| Formula | Space group | Theory | Reflectance (450 nm) [%] | Reflectance (550 nm) [%] | Reflectance (633 nm) [%] | Reflectance (650 nm) [%] |
|---|---|---|---|---|---|---|
| monoclinic Ba₂In₃Bi₂ | C2/m | r2SCAN+rVV10 | 52 | 48 | 48 | 49 |